Calculations on CdZn₂Be₂SSe₄ (Imm2) with GGA-PBEsol yield a volume of 20.5 Å3/atom.

With rigid-ion Morse (force field), we obtain for ZnCa₂O₃ (Immm) a volume of 12.2 Å3/atom.

Calculations on L12 Al₃Yb with PET-OMat-S (machine-learned potential) yield a volume of 18.7 Å3/atom.

Calculations on VMo4Ge3 (I4/mcm) with GGA-PBEsol yield a volume of 14.5 Å3/atom.

With GGA-PBEsol, we obtain for BiMnCsCl₆ (P312) a volume of 34.0 Å3/atom.

Calculations on Ga₈Pt₆Si (R-3) with PET-MAD-S 1.6 (machine-learned potential) yield a volume of 16.3 Å3/atom.

Calculations on Cd₂MgSTe₂ (Immm) with LDA yield a volume of 23.7 Å3/atom.

With MACE-MPA-0 (machine-learned potential), we obtain for V₂Se₃ (Cm) a volume of 20.3 Å3/atom.

Calculations on ordered Hg₀.₂Zn₀.₈S₀.₂Te₀.₈ (R3m) with GGA-PBEsol yield a volume of 27.3 Å3/atom.

With AM05, we obtain for PbSbO₂I (P2₁/m) a volume of 24.3 Å3/atom.

With r2SCAN+SOC, we obtain for NbW (P4/nmm) a volume of 16.8 Å3/atom.

Calculations on Ba3SnCl2 (Immm) with GGA-PBEsol yield a volume of 36.2 Å3/atom.

With MACE-MPA-0 (machine-learned potential), we obtain for ordered RbI₁.₇₅Cl₀.₂₅ (Amm2) a volume of 55.9 Å3/atom.

With MACE-MPA-0 (machine-learned potential), we obtain for Ga₃ZnPd₂Ir₄Fe₂Ti₄ (Fmm2) a volume of 14.2 Å3/atom.

Calculations on LaPTe (Pnma) with r2SCAN+D4 yield a volume of 27.4 Å3/atom.

With PET-OMAD-S (machine-learned potential), we obtain for RuPSe (P21/c) a volume of 16.0 Å3/atom.